Computed values

[LAK on r2SCAN geometries] amorphous InGaZnO4 with a low mass density of 4.75 g cm⁻³, O atom (bonded to 1 In, 1 Ga and 1 Zn; to 2 Ga and 1 Zn without the defect; 2.97 Å from the defect) at interstitial H (charge -1; as a hydroxyl; nearest metals Ga at 2.4 Å, Zn at 2.6 Å, In at 2.6 Å, Ga at 3.0 Å and Ga at 3.1 Å) (remark: such values missed their lab check; a learned potential made the glass; metals trap two of the electrons, and in HSE06 such forms are almost never as stable as charge +1; includes a lasting rearrangement of the glass): ¹⁷O C_Q = 3.92 MHz